DFT results

According to binary-encounter-Bethe (BEB) theory on Hartree-Fock orbitals with an ωB97M-V threshold, gaseous Si(NHtBu) (name: (tert-butylamido)silicon) (remark: not checked against measurements) has a total ionisation cross section σ_ion for 50 eV electrons of 15.9 Å², a total ionisation cross section σ_ion for 70 eV electrons of 16.5 Å², a total ionisation cross section σ_ion for 100 eV electrons of 15.8 Å², a total ionisation cross section σ_ion for 200 eV electrons of 12.3 Å², a total ionisation cross section σ_ion for 500 eV electrons of 7.07 Å² and a total ionisation cross section σ_ion for 1000 eV electrons of 4.25 Å².

At the r2SCAN+rVV10 on rescaled PBEsol geometries level, the (202̄3) Ru surface (space group #194) (unreconstructed, terrace ending in a close pair of planes, vicinal to (10-11), second lowest-energy edge termination in PBEsol, whose least coordinated atom is Ru with 7 neighbours) (remark: not checked against measurements; run without spin, though a magnetic state lies lower) shows a WF of 4.79 eV. In the lab, Ru (hexagonal close packed, P63/mmc) shows a work function of 4.71 eV.

According to rev-vdW-DF2, surface-bound CoCl on silicon-terminated CoSi₂(111) has a net Bader charge of the adsorbate of -0.69 e, an adsorbate-induced work function change, one adsorbate per 1.12 nm² of 0.07 eV and a top harmonic vibrational frequency of the adsorbed species of 288 cm-1.

According to transition-state theory on optB88-vdW//r2SCAN+rVV10, HfCl4 adsorbed on a full inhibitor layer of bis(dimethylamino)dimethylsilane (bound by SiMe2(NMe2)2 → SiC4H12N* + C2H6N*; 1.1 per nm²), less one molecule per cell, on pristine (100) surface of TiN (1.78 nm² cell, gas at 10 Pa) (remark: not checked against measurements; with estimated vibrations) has a base-10 logarithm of the equilibrium fractional coverage of the intact adsorbate at 250 °C, without reactions of 0.0.

At the r2SCAN+rVV10 level, a C atom (bonded to H and 2 C; one of 4 alike) of intact adsorbed MgCp2 on bare Ir(111) (coverage 0.98 per nm²) (remark: partly dissociated, with a bond stretched by over 18%) shows a C-H bond distance of 1.08 angstrom, a C-C bond length (min) of 1.37 angstrom, an upper end of the C–C bond-length range of 1.47 angstrom and a z coordinate relative to the highest non-hydrogen atom of the slab without adsorbate of 3.0 angstrom.

According to scalar-relativistic CCSD(T), an isolated neutral H–Li atom pair (lowest electronic state found, classical scattering by the repulsive part of the potential, by centre-of-mass energy) (remark: not checked against measurements; less sure, as one determinant describes the pair poorly) has a diffusion cross section at 100 eV of 0.213 Å² and a diffusion cross section at 300 eV of 0.0567 Å².

According to harmonic transition-state theory on r2SCAN+rVV10//rev-vdW-DF2, the reaction MoF* + H* → Mo* + HF* on Mo/Si-terminated tetragonal MoSi2(110) (remark: the same calculation in rev-vdW-DF2 missed its lab check on barriers; the saddle is only one stage's, and another may be higher; DFT didn't follow the whole path) has a log10 k_fwd (s⁻¹ per site, unit coverages) at 200 °C of -8.1, a log10 k_fwd (s⁻¹ per site, unit coverages) at 300 °C of -4.4, a log10 k_fwd (s⁻¹ per site, unit coverages) at 400 °C of -1.8 and a log10 of the reverse rate coefficient in s⁻¹ per surface site at 300 °C, for unit coverages of the reacting species of 11.7.

At the r2SCAN meta-GGA level, an O atom (neighbours Ga at 1.80 Å (which has 3 O), Zn at 2.20 Å (5 O), In at 2.22 Å (5 O), In at 2.40 Å (6 O); 2.51 Å from the defect) at an O vacancy (charge +2; the missing O was bonded to 2 In, 1 Ga and 1 Zn; nearest metals Ga at 2.2 Å, In at 2.3 Å, In at 2.6 Å, Zn at 3.7 Å and Zn at 3.7 Å) in InGaZnO₄ in a low-density amorphous state at 5.53 g/cm³ (remark: such values missed their lab check; a learned potential made the glass; includes a lasting rearrangement of the glass) shows an oxygen-17 quadrupolar coupling C_Q of 5.47 MHz and a quadrupolar asymmetry parameter η_Q of 0.26.

At the harmonic transition-state theory on optB88-vdW//rev-vdW-DF2 level, the loss of one H atom from adsorbed WHCl₅ to the W(110) surface, leaving WCl₅* and H* (remark: the same calculation in rev-vdW-DF2 missed its lab check on barriers; the saddle is mainly another motion than the bond's breaking) shows a log10 of the reverse rate coefficient in s⁻¹ per surface site at 300 °C, for unit coverages of the reacting species of 1.4.

At the rev-vdW-DF2 on r2SCAN+rVV10 geometries level, the reaction Si-C + HBr → Si-Br + H-C of one molecule with one Si-C bond in SiBCN (amorphous, 8 at% H, model formula Si₂₈B₂₄N₅₄C₈H₁₀) (lowest found in a search over such bonds) (remark: barely checked against measurements; the glass is a bond-switching model; this glass's gap and easiest reactions may be those of defects; probably about 0.2 eV too low, to judge by coupled cluster on molecules; the molecule may have easier ways to react) shows a reaction barrier measured from the free molecule and the empty glass of 1.13 eV.

According to r2SCAN meta-GGA, the Al-rich 1/2[1 1̄ 1](1 0 0) APB in CsCl-type RuAl has a largest interstitial void radius (void center to nearest nucleus) of 1.71 angstrom.

At the r2SCAN + T-matrix and Boltzmann transport level, an interstitial silicon atom in diamond-cubic Ge (space group #227) (charge +2, no free-carrier scattering, 1e20 defects/cm³) (remark: this method missed its lab check on dopants that give free carriers) shows a κ_lat at 300 K with boundary scattering (L = 20 nm) of 6.41 W/m-K, a κ_lat at 300 K with boundary scattering (L = 100 nm) of 12.2 W/m-K and a κ_lat at 300 K with boundary scattering (L = 1000 nm) of 21.9 W/m-K.

At the PBE0-D3(BJ)//ωB97X-D3(BJ) level, the electron-induced loss of a singly charged oxygen cation from gas-phase WOCl₄ leaving neutral WCl₄ and 2 free electrons (remark: not checked against measurements) shows a thermodynamic energy threshold E_thr at 0 K of 19.76 eV.

According to r2SCAN+rVV10, a vacuum-separated ZrO₂ (100) slab containing 6 cation planes and constructed from the non-centrosymmetric orthorhombic structure (space group Pca2_1) (polar axis c, with 1 × (O replaced by NH) on each face per 26 Å² cell) (remark: not checked against measurements; sensitive to the arrangement of H; the k-mesh can miss a band edge) has an ionization energy averaged over both surfaces of 5.73 eV, a mean of the top- and bottom-surface EAs of 2.64 eV and a calculated VBM–CBM gap (counting any surface states) of 3.09 eV.

According to ωB97M-V//ωB97X-D3(BJ), the gas-phase dissociative ionization e⁻ + GaMe(nBu) → GaMe + nBu⁺ (rearranged) + 2 e⁻ (remark: not checked against measurements) has a thermodynamic energy threshold E_thr at 0 K of 8.14 eV.

According to ωB97M-V/SMD//B3LYP-D4, the aqueous cleavage of the Si-O bond of Si(CH2NH2)(OH)2-OSiH3 (a cluster model of a low-k film or a silane's monolayer) by HF with H3O⁺ (3 further explicit waters, etchant at 1 mol/L, its parts already together, associative path) (remark: this method missed its lab check) has an activation free energy at 25 °C (largest rise from the reactants or any earlier minimum) of 22.3 kJ/mol and a common logarithm of the transition-state theory (TST) rate per bond per second with 1 molar pre-associated etchant at 25 °C of 8.9.

According to binary-encounter-Bethe (BEB) theory on Hartree-Fock orbitals with an ωB97M-V threshold, gaseous AlMe2(OH2) (name: aquadimethylaluminium) (remark: not checked against measurements) has a total ionisation cross section σ_ion for 50 eV electrons of 12.2 Å², a total ionisation cross section σ_ion for 70 eV electrons of 12.4 Å², a total ionisation cross section σ_ion for 100 eV electrons of 11.8 Å², a total ionisation cross section σ_ion for 200 eV electrons of 9.01 Å², a total ionisation cross section σ_ion for 500 eV electrons of 5.17 Å² and a total ionisation cross section σ_ion for 1000 eV electrons of 3.11 Å².

According to r2SCAN meta-GGA, an interstitial fluorine atom complexed with a tin-on-hafnium substitution in baddeleyite-type HfO₂ (charge -3) (remark: such values missed their lab check) has an initial-state ΔBE(O 1s) vs. defect-free crystal (single atom at r = 2.0 Å from defect center) of -1.20 eV, an initial-state ΔBE(O 1s) vs. defect-free crystal (single atom at r = 2.1 Å from defect center) of -1.02 eV, an initial-state ΔBE(O 1s) vs. defect-free crystal (single atom at r = 2.7 Å from defect center) of -0.68 eV, an initial-state ΔBE(O 1s) vs. defect-free crystal (single atom at r = 2.8 Å from defect center) of -0.94 eV, an initial-state ΔBE(O 1s) vs. defect-free crystal (single atom at r = 2.9 Å from defect center) of -0.67 eV and an initial-state ΔBE(O 1s) vs. defect-free crystal (single atom at r = 3.0 Å from defect center) of -0.59 eV.

According to DD-RSH-CAM, a niobium-on-titanium substitution in cubic perovskite SrTiO₃ (remark: this charge state isn't settled) has a nearest-neighbor Nb-O distance (charge state +1) of 1.96 angstrom, a Δr(Nb) from the lattice site, q = +1 of 0.00 angstrom, a nearest-neighbor Nb-O distance (charge state 0) of 1.96 angstrom and a Δr(Nb) from the lattice site, q = 0 of 0.00 angstrom.

According to HSE06 on r2SCAN+rVV10 geometries, Hf-alloyed SrTiO₃ perovskite with 2 Hf on the Ti sublattice per 8 formula units (one quasi-random cell, stress-free, space group Cc) (remark: not checked against measurements; functionals give different space groups) has a calculated VBM–CBM gap of 3.75 eV.

According to r2SCAN meta-GGA, fluorite PtAl2(110) with one adsorbed C atom per cell (148 Å² surface cell) has a d_Al-C (mean, added atom–substrate bonds) of 1.92 angstrom and a d_Pt-C (mean, added atom–substrate bonds) of 2.09 angstrom.

According to r2SCAN ΔSCF on r2SCAN+rVV10 geometries, a surface Si atom (bonded to 3 Si, and to N of the adsorbate; 0.5 Å below the adsorbate-free surface's top heavy atom) beside intact adsorbed N2H4 on bare Si(100) in the p(2×2) buckled-dimer reconstruction (coverage 0.85 per nm²) (remark: at best metastable, as a reacted form is lower) has a Si 2p3/2 core-level binding energy (CLBE, from the surface's pre-adsorption vacuum level, aligned to one measured peak) of 104.95 eV, a Si 2p3/2 core-level shift with respect to the substrate line of 0.70 eV, an initial-state contribution to the Si 2p3/2 core-level shift relative to the substrate peak of 0.55 eV and a core-hole screening contribution to the Si 2p3/2 BE shift relative to the substrate signal of 0.15 eV.

According to DD-PBE0, V_O defect in amorphous Ga₂O₃ (180-atom sample no. 4, Fermi level at the conduction band minimum, against ½O2) (remark: a learned potential made the glass; not checked against measurements; corrected for the glass's own relaxation; a lower path may be missing) has a combined formation (lowest) and long-range migration energy, E_f + E_b, in the +2 charge state of 6.26 eV.

At the DFT (PBEsol) level, polar orthorhombic (Pca21) Hf0.5Zr0.5O2 with Y on 6.25% of the cation sites, Sc on 6.25% of the cation sites and compensating vacancies on 3.12% of the O sites (stress-free, one quasi-random Hf14Zr14Y2Sc2O62 cell, uniform polarization reversal through the tetragonal structure) (remark: not checked against measurements; the polar phase is strongly distorted; probably an upper bound) shows an activation barrier for ferroelectric switching of 23.2 meV per formula unit.

According to B2GP-PLYP-D3(BJ)//ωB97X-D3(BJ), gaseous NbBr2 (name: niobium dibromide) (remark: not checked against measurements) has a vertical IE of 8.18 eV, an adiabatic ionization energy of 7.83 eV and a vertical electron affinity of 1.34 eV.

At the transition-state theory with Eckart tunneling on ωB97M-V//ωB97X-D3(BJ) level, the gas-phase reaction Si(CH3)3(NHSi(CH3)3) + cyclo[NHSiH2NHSiH2] → Si(CH3)3(NHSiH2NHSiH2NHSi(CH3)3) (second reactant: a molecular model of a silazane ring of two Si; surface modeled: silicon nitride) (remark: not checked against measurements; a structure keeps a stray imaginary mode) shows a log10 of the per-collision reaction probability at 100 °C in the high-pressure limit of -19.1, a log10 of the per-collision reaction probability at 200 °C in the high-pressure limit of -16.8, a log10 of the per-collision reaction probability at 300 °C in the high-pressure limit of -15.3 and a log10 of the per-collision reaction probability at 400 °C in the high-pressure limit of -14.2.

At the ωB97M-V/SMD//B3LYP-D4 level, the first transition state in the aqueous cleavage of the Ge-O bond of Ge(OH)3-OSi(OH)3 (a cluster model of SiGe's oxide) by HF (3 further explicit waters, etchant at 1 mol/L, associative path; at this point: Ge-F forms) shows a WBI of the Ge–O bond to the leaving group of 0.69, a q_IAO(central Ge) of 1.78 e, an IAO partial charge of the leaving oxygen atom of -0.98 e and a Wiberg bond index of the forming Ge–F bond of 0.16.

According to RPBE, B2 RhZn (remark: not checked against measurements) has a Fermi surface area (both spin channels included) of 40.3 Å⁻², a ⟨v_F⟩ of 7.09 ×10⁵ m/s and an electronic density of states at the Fermi energy, N(E_F) of 0.551 states/(eV atom).

According to rev-vdW-DF2//r2SCAN+rVV10, a neutral Sn atom on Si's site in clean Si(001)-2×1, with its top layer of Ge (2.36 nm² cell) (remark: r2SCAN+rVV10 missed its lab check) has a segregation energy from the ninth to the second atomic layer, negative if favourable of -0.44 eV, an E_seg(9→3), inter-row site, negative = favourable of -0.26 eV, a segregation energy from the ninth to the third atomic layer (under a dimer row), negative if favourable of -0.21 eV, an E_seg(9→4), inter-row site, negative = favourable of -0.19 eV, an energy change on moving the atom from the ninth to the fourth layer, beneath a dimer row of 0.01 eV and an E(layer 6) − E(layer 9) of -0.02 eV.

At the LC-ωPBE-D3(BJ)/SMD//B3LYP-D4 with no outer waters and a literature proton hydration energy level, the aqueous half-reaction [Ru(CH3N5)(OH)(H2O)4]²⁺ + e⁻ ⇌ [Ru(CH2N5)(H2O)5]⁺ (ligand, in any protonation state: 5-aminotetrazolate) (remark: the same calculation in ωB97M-V/SMD missed its lab check; the method's mean absolute error on like measurements is 0.44 V) shows a standard reduction potential vs. SHE of 0.25 V.

At the HSE06+rVV10 on r2SCAN+rVV10 geometries level, one Cs atom on free-standing pristine monolayer GaS (remark: not checked against measurements) shows a ΔE‡ for passage through the sheet, relative to the landing site of 5.86 eV.

At the DFT-LDA level, monoclinic (P21/c) ZrO2 with Ca on 3.12% of the cation sites and compensating vacancies on 1.56% of the O sites (clamped to the polar phase's (001) plane at 0% biaxial strain, in its own lowest orientation, one quasi-random Zr31CaO63 cell) (remark: not checked against measurements) shows a mean static dielectric constant at fixed strain of 19.1, a zero-frequency out-of-plane permittivity, strain-clamped, with the long axis along the film normal and an in-plane twofold axis of 16.0, a one third of the trace of the optical dielectric tensor of 5.24, a smallest principal value of ε_r^S (static) of 15.8, an intermediate principal static dielectric constant (strain-clamped) of 20.4 and a highest principal component of the static clamped-strain permittivity of 21.3.